Computed values

r2SCAN+D3(BJ) predicts that Sn4S5Te3 (space group P3m1, No. 156) (-2% [1-100] uniaxial strain) has a mean transverse strain of 0.697 %. r2SCAN meta-GGA gives In6AlSb7 (space group R3m, No. 160) (-2% [0001] uniaxial strain) a mean transverse strain of 0.469 %. DFT (PBEsol) gives CdGd3O (space group R-3m, No. 166) (-2% [0001] uniaxial strain) a mean transverse strain of 0.547 %. r2SCAN meta-GGA gives Zr2N2Te (space group P-3m1) (-0.75% uniaxial strain along [11-20]) a mean transverse strain of 0.229 %. r2SCAN meta-GGA predicts that Y3Pd2Al7 (space group R-3m, No. 166) (-1% [0001] uniaxial strain) has a mean transverse strain of 0.260 %. DFT (PBEsol) gives Na4HgP2 (space group R-3m, No. 166) (-0.75% [0001] uniaxial strain) a mean transverse strain of 0.139 %. r2SCAN meta-GGA gives PtTl2F6 (space group P-3m1, No. 164) (+3% [1-100] uniaxial strain) a mean transverse strain of -1.045 %. r2SCAN meta-GGA predicts that AgCu (space group R-3m, No. 166) (+0.75% [0001] uniaxial strain) has a mean transverse strain of -0.207 %. HSE06 hybrid DFT predicts that Li2CaPbCl6 (space group R3, No. 146) (-3% [0001] uniaxial strain) has a mean transverse strain of 0.527 %. r2SCAN meta-GGA predicts that AgPtB (space group P-3m1) (-1% uniaxial strain along [11-20]) has a mean transverse strain of 0.920 %. DFT (PBEsol) gives UPSe (space group P4/nmm, No. 129) (+2.4% [001] uniaxial strain) a mean transverse strain of -0.672 %. r2SCAN meta-GGA gives Hf2RuAl3 (space group P63/mmc, No. 194) (+2.4% [11-20] uniaxial strain) a mean transverse strain of -0.588 %. HSE06 hybrid DFT predicts that chalcopyrite AgAlSe2 (space group I-42d) (-0.8% uniaxial strain along [110]) has a mean transverse strain of 0.288 %. r2SCAN meta-GGA gives In3GaBSb5 (space group R3m, No. 160) (-3% [0001] uniaxial strain) a mean transverse strain of 0.820 %. r2SCAN meta-GGA gives In7GaSb8 (space group P-4m2, No. 115) (+0.8% [110] uniaxial strain) a mean transverse strain of -0.283 %. r2SCAN meta-GGA predicts that LaCuO3 (space group R-3c, No. 167) (+1% [11-20] uniaxial strain) has a mean transverse strain of -0.373 %. r2SCAN+D3(BJ) gives HfNbPtS6 (space group P3m1) (+1% uniaxial strain along [11-20]) a mean transverse strain of -0.257 %. r2SCAN meta-GGA predicts that scheelite-type CaWO4 (-3% [001] uniaxial strain) has a mean transverse strain of 0.685 %. HSE06 hybrid DFT gives Ga2Al2NP3 (space group P3m1, No. 156) (-1.5% [0001] uniaxial strain) a mean transverse strain of 0.374 %. r2SCAN meta-GGA predicts that In6WO12 (space group R-3, No. 148) (+2.4% [0001] uniaxial strain) has a mean transverse strain of -0.765 %. DFT (PBEsol) predicts that MnNi6Ga (space group P4/mmm) (-0.8% uniaxial strain along [001]) has a mean transverse strain of 0.314 %. r2SCAN meta-GGA predicts that HgGeBi2 (space group I-42d, No. 122) (-1.6% [110] uniaxial strain) has a mean transverse strain of 0.556 %. r2SCAN meta-GGA gives Ge3Si4C3 (space group R3m, No. 160) (+4.5% [11-20] uniaxial strain) a mean transverse strain of -0.750 %. r2SCAN meta-GGA predicts that CoPtSi (space group P4/nmm, No. 129) (-0.75% [001] uniaxial strain) has a mean transverse strain of 0.294 %. r2SCAN meta-GGA gives CaSc2Pt3 (space group P4/mmm, No. 123) (+3% [001] uniaxial strain) a mean transverse strain of -1.041 %. r2SCAN meta-GGA gives W6PtRh (space group P4/mmm, No. 123) (-2% [001] uniaxial strain) a mean transverse strain of 0.896 %. DFT (PBEsol) predicts that Gd2Pd6In (space group P-3m1, No. 164) (+1.5% [0001] uniaxial strain) has a mean transverse strain of -0.493 %. r2SCAN meta-GGA predicts that Mg4GaSn5 (space group P4/mmm, No. 123) (+3% [110] uniaxial strain) has a mean transverse strain of -1.287 %. r2SCAN+D3(BJ) gives TaS2 (space group R-3m, No. 166) (-1% [0001] uniaxial strain) a mean transverse strain of 0.055 %. r2SCAN meta-GGA predicts that NbV5 (space group P-3m1) (+1% uniaxial strain along [0001]) has a mean transverse strain of -0.411 %. r2SCAN meta-GGA gives HfN (space group P63/mmc, No. 194) (-2.25% [0001] uniaxial strain) a mean transverse strain of 0.388 %. r2SCAN meta-GGA gives Nb2WSi3C6 (space group P3m1, No. 156) (-1% [1-100] uniaxial strain) a mean transverse strain of 0.244 %.